Formula; System; Method; Remark; Result
amorphous 1:1:4 indium-gallium-zinc oxide; Zn atom (bonded to 6 O at 2.03 to 2.44 Å), pristine, quenched model 3; HSE06 on r2SCAN geometries; "such values missed their lab check; a learned potential made the glass"; electric quadrupole interaction constant C_Q(⁶⁷Zn) 14.6 MHz
amorphous InGaZnO4 (cooled at 3 K/ps); "Zn atom (bonded to 4 O; 3.85 Å from the defect) at an O vacancy holding one H (charge +1; as H on metal; the missing O was bonded to 2 In and 1 Ga; nearest metals Ga at 1.8 Å, In at 2.0 Å, In at 2.4 Å, Zn at 3.2 Å and Zn at 3.3 Å)"; LAK on r2SCAN geometries; "such values missed their lab check; a learned potential made the glass"; electric quadrupole interaction constant C_Q(⁶⁷Zn) -9.8 MHz
amorphous In-Ga-Zn oxide (In:Ga:Zn = 3:2:1); "Zn atom (bonded to 4 O; 3.99 Å from the defect) at interstitial H (charge -1; as a hydroxyl; nearest metals Ga at 2.4 Å, In at 2.8 Å, In at 2.9 Å, In at 3.1 Å and Ga at 3.1 Å)"; r2SCAN; "such values missed their lab check; a learned potential made the glass; metals trap two of the electrons, and in HSE06 such forms are almost never as stable as charge +1; includes a lasting rearrangement of the glass"; "electric quadrupole interaction constant C_Q(⁶⁷Zn) 25.5 MHz; asymmetry ηQ of the quadrupole coupling tensor 0.65"
amorphous 5:1:6 indium-gallium-zinc oxide; "Zn atom (bonded to 4 O; 3.74 Å from the defect) at an O vacancy (charge 0; the missing O was bonded to 1 In, 1 Ga and 1 Zn; nearest metals Ga at 1.5 Å, Zn at 1.7 Å, In at 2.4 Å, Zn at 3.2 Å and In at 3.7 Å)"; r2SCAN; "such values missed their lab check; a learned potential made the glass"; "electric quadrupole interaction constant C_Q(⁶⁷Zn) 16.8 MHz; asymmetry ηQ of the quadrupole coupling tensor 0.37"
indium zinc oxide (amorphous, 1 In per 3 Zn); "Zn atom (bonded to 4 O; to 5 O without the defect; 2.69 Å from the defect) at interstitial H (charge -1; as a hydroxyl; nearest metals Zn at 2.2 Å, Zn at 2.3 Å, In at 2.5 Å, In at 2.6 Å and In at 2.6 Å)"; LAK on r2SCAN geometries; "such values missed their lab check; a learned potential made the glass; it may ionize in a larger cell; metals trap two of the electrons, and in HSE06 such forms are almost never as stable as charge +1; includes a lasting rearrangement of the glass"; electric quadrupole interaction constant C_Q(⁶⁷Zn) -10.2 MHz
amorphous Ga-Zn oxide (Ga:Zn = 1:1); "Zn atom (bonded to 4 O; 3.67 Å from the defect) at an O vacancy holding one H (charge -1; as H on metal; the missing O was bonded to 1 Ga and 3 Zn; nearest metals Ga at 1.5 Å, Zn at 1.7 Å, Zn at 1.8 Å, Zn at 2.0 Å and Ga at 3.3 Å)"; HSE06 on r2SCAN geometries; "such values missed their lab check; a learned potential made the glass; metals trap two of the electrons, and in HSE06 such forms are almost never as stable as charge +1; the sign means little, as η is near 1"; electric quadrupole interaction constant C_Q(⁶⁷Zn) -21.3 MHz
amorphous In-Ga-Zn oxide (In:Ga:Zn = 1:3:6); "Zn atom (neighbours O at 1.85, 1.89 and 1.95 Å; nearest metal Zn at 2.57 Å; 2.62 Å from the defect) at an O vacancy (charge +2; the missing O was bonded to 1 Ga and 3 Zn; nearest metals Zn at 2.1 Å, Ga at 2.3 Å, Zn at 2.5 Å, Zn at 2.6 Å and Zn at 3.1 Å)"; LAK on r2SCAN geometries; "such values missed their lab check; a learned potential made the glass; includes a lasting rearrangement of the glass"; "electric quadrupole interaction constant C_Q(⁶⁷Zn) 48.9 MHz; asymmetry ηQ of the quadrupole coupling tensor 0.48"
amorphous 1:3:2 indium-gallium-zinc oxide; "Zn atom (bonded to 4 O; 3.48 Å from the defect) at an O vacancy (charge 0; the missing O was bonded to 3 In and 1 Ga; nearest metals Ga at 1.7 Å, In at 2.2 Å, In at 2.5 Å, In at 2.6 Å and Zn at 3.1 Å)"; HSE06 on r2SCAN geometries; "such values missed their lab check; a learned potential made the glass"; electric quadrupole interaction constant C_Q(⁶⁷Zn) 28.3 MHz
amorphous In-Ga-Zn oxide (In:Ga:Zn = 4:2:3); "Zn atom (bonded to 4 O; 2.82 Å from the defect) at an O vacancy holding two H (charge +2; as one H on metal and a hydroxyl; the missing O was bonded to 3 In; nearest metals In at 2.1 Å, In at 2.5 Å, Zn at 2.8 Å, In at 2.9 Å and Zn at 3.4 Å)"; HSE06 on r2SCAN geometries; "such values missed their lab check; a learned potential made the glass"; electric quadrupole interaction constant C_Q(⁶⁷Zn) -20.2 MHz
amorphous In-Ga-Zn oxide (In:Ga:Zn = 1:2:1); "Zn atom (bonded to 4 O; 3.69 Å from the defect) at interstitial H (charge -1; as H on metal; nearest metals Ga at 1.7 Å, In at 2.1 Å, In at 2.4 Å, Zn at 2.8 Å and In at 3.0 Å)"; HSE06 on r2SCAN geometries; "such values missed their lab check; a learned potential made the glass; usually not the lowest form at this charge; includes a lasting rearrangement of the glass"; electric quadrupole interaction constant C_Q(⁶⁷Zn) -22.1 MHz
gallium zinc oxide (amorphous, 1 Ga per 5 Zn); "Zn atom (bonded to 3 O and 1 H; to 4 O without the defect; 1.77 Å from the defect) at an O vacancy holding two H (charge +2; as one H on metal and a hydroxyl; the missing O was bonded to 4 Zn; nearest metals Zn at 2.1 Å, Zn at 2.2 Å, Zn at 2.3 Å, Zn at 2.8 Å and Zn at 3.7 Å)"; LAK on r2SCAN geometries; "such values missed their lab check; a learned potential made the glass"; electric quadrupole interaction constant C_Q(⁶⁷Zn) -22.0 MHz
indium zinc oxide (amorphous, 1 In per 2 Zn); "Zn atom (bonded to 4 O; 2.72 Å from the defect) at interstitial H (charge +1; as a hydroxyl; nearest metals Zn at 2.4 Å, Zn at 2.6 Å, Zn at 2.6 Å, Zn at 2.6 Å and Zn at 2.7 Å)"; HSE06 on r2SCAN geometries; "such values missed their lab check; a learned potential made the glass; the structure isn't a minimum in HSE06"; electric quadrupole interaction constant C_Q(⁶⁷Zn) -20.1 MHz
amorphous 10:1:1 indium-gallium-zinc oxide; "Zn atom (neighbours O at 2.05, 2.11, 2.12, 2.17 and 2.23 Å; H at 1.82 Å; nearest metal In at 2.89 Å; 1.82 Å from the defect) at interstitial H (charge -1; as H on metal; nearest metals Zn at 1.8 Å, In at 2.0 Å, In at 2.1 Å, Zn at 3.2 Å and In at 3.3 Å)"; r2SCAN; "such values missed their lab check; a learned potential made the glass; usually not the lowest form at this charge"; "electric quadrupole interaction constant C_Q(⁶⁷Zn) 9.7 MHz; asymmetry ηQ of the quadrupole coupling tensor 0.31"
amorphous In-Ga-Zn oxide (In:Ga:Zn = 1:1:2); "Zn atom (with a share of the trapped electrons; neighbours O at 1.96, 2.01 and 2.10 Å; nearest metal In at 2.75 Å; 1.94 Å from the defect) at an O vacancy holding one H (charge -1; as H on metal; the missing O was bonded to 2 In and 2 Zn; nearest metals In at 1.7 Å, Zn at 1.9 Å, Zn at 2.0 Å, Zn at 2.6 Å and Zn at 3.3 Å)"; r2SCAN; "such values missed their lab check; a learned potential made the glass; it may ionize in a larger cell; metals trap two of the electrons, and in HSE06 such forms are almost never as stable as charge +1; includes a lasting rearrangement of the glass"; "electric quadrupole interaction constant C_Q(⁶⁷Zn) 13.1 MHz; asymmetry ηQ of the quadrupole coupling tensor 0.80"
amorphous 3:1:2 indium-gallium-zinc oxide; Zn atom (bonded to 4 O at 1.90 to 2.05 Å) (the higher in coupling of 2 such), pristine, quenched model 4; r2SCAN with semicore states; "such values missed their lab check; a learned potential made the glass"; electric quadrupole interaction constant C_Q(⁶⁷Zn) 24.8 MHz
amorphous Ga-Zn oxide (Ga:Zn = 2:1); "Zn atom (bonded to 4 O; 2.41 Å from the defect) at interstitial H (charge -1; as a hydroxyl; nearest metals Ga at 2.4 Å, Zn at 2.4 Å, Ga at 2.7 Å, Ga at 2.9 Å and Ga at 2.9 Å)"; r2SCAN; "such values missed their lab check; a learned potential made the glass; metals trap two of the electrons, and in HSE06 such forms are almost never as stable as charge +1; includes a lasting rearrangement of the glass"; "electric quadrupole interaction constant C_Q(⁶⁷Zn) 17.7 MHz; asymmetry ηQ of the quadrupole coupling tensor 0.82"
indium zinc oxide (amorphous, 1 In per 5 Zn); "Zn atom (bonded to 3 O; to 4 O without the defect; 1.71 Å from the defect) at an O vacancy (charge 0; the missing O was bonded to 1 In and 3 Zn; nearest metals Zn at 1.6 Å, Zn at 1.7 Å, In at 2.2 Å, Zn at 2.6 Å and Zn at 3.1 Å)"; LAK on r2SCAN geometries; "such values missed their lab check; a learned potential made the glass"; electric quadrupole interaction constant C_Q(⁶⁷Zn) -20.4 MHz
amorphous 2:1:1 indium-gallium-zinc oxide; "Zn atom (bonded to 4 O; 3.60 Å from the defect) at interstitial H (charge -1; as a hydroxyl; nearest metals Ga at 2.4 Å, In at 2.7 Å, In at 2.9 Å, Zn at 2.9 Å and In at 3.1 Å)"; HSE06 on r2SCAN geometries; "such values missed their lab check; a learned potential made the glass; the structure isn't a minimum in HSE06; it may ionize in a larger cell; metals trap two of the electrons, and in HSE06 such forms are almost never as stable as charge +1; includes a lasting rearrangement of the glass"; electric quadrupole interaction constant C_Q(⁶⁷Zn) 19.9 MHz
amorphous 2:2:1 indium-gallium-zinc oxide; "Zn atom (bonded to 4 O; 2.32 Å from the defect) at interstitial H (charge +1; as a hydroxyl; nearest metals Zn at 2.3 Å, Zn at 2.5 Å, In at 2.7 Å, Ga at 2.9 Å and Ga at 3.0 Å)"; LAK on r2SCAN geometries; "such values missed their lab check; a learned potential made the glass; includes a lasting rearrangement of the glass"; electric quadrupole interaction constant C_Q(⁶⁷Zn) -20.5 MHz
amorphous 2:1:3 indium-gallium-zinc oxide; "Zn atom (bonded to 4 O; 2.40 Å from the defect) at interstitial H (charge -1; as a hydroxyl; nearest metals Zn at 2.4 Å, Zn at 2.5 Å, In at 2.6 Å, In at 2.6 Å and In at 2.7 Å)"; r2SCAN; "such values missed their lab check; a learned potential made the glass; metals trap two of the electrons, and in HSE06 such forms are almost never as stable as charge +1; includes a lasting rearrangement of the glass"; "electric quadrupole interaction constant C_Q(⁶⁷Zn) 19.5 MHz; asymmetry ηQ of the quadrupole coupling tensor 0.08"
amorphous 2:1:2 indium-gallium-zinc oxide; Zn atom (bonded to 5 O at 2.01 to 2.27 Å), pristine, quenched model 1; r2SCAN; "such values missed their lab check; a learned potential made the glass"; "electric quadrupole interaction constant C_Q(⁶⁷Zn) -13.8 MHz; asymmetry ηQ of the quadrupole coupling tensor 0.35"
indium zinc oxide (amorphous, 2 In per 1 Zn); "Zn atom (bonded to 4 O; 2.98 Å from the defect) at an O vacancy holding two H (charge +2; as one H on metal and a hydroxyl; the missing O was bonded to 4 In; nearest metals In at 2.1 Å, In at 2.2 Å, In at 2.7 Å, In at 3.1 Å and In at 3.5 Å)"; HSE06 on r2SCAN geometries; "such values missed their lab check; a learned potential made the glass"; electric quadrupole interaction constant C_Q(⁶⁷Zn) 22.1 MHz